First-principles data

## KFeO2 (P212121)
r2SCAN+U results
density: 3.38 g/cm³

## LiBiTe2 (Fd-3m)
r2SCAN+rVV10 results
density: 6.68 g/cm³
energy above competing phases: 6 meV/atom
cohesive energy: 2.90 eV/atom